First-principles data

r2SCAN gives trigonal ordered ScGa0.5Al1.5P3 (space group P31m) a directionally averaged hole effective mass (harmonic mean) of 3.412 mₑ and an ω_max(Γ) of the simulation cell of 404.0 cm-1.

PBEsol gives tetragonal ordered Sn0.75Si0.25S2 (space group P-4) (remark: doubtful) a directionally averaged hole effective mass (harmonic mean) of 0.606 mₑ.

r2SCAN gives orthorhombic Na4Au2PBi (space group Amm2) a directionally averaged hole effective mass (harmonic mean) of 0.400 mₑ.

LMBJ predicts that monoclinic PdPt3Ag2S6 (space group C2/m) (remark: doubtful) has a directionally averaged hole effective mass (harmonic mean) of 1.628 mₑ.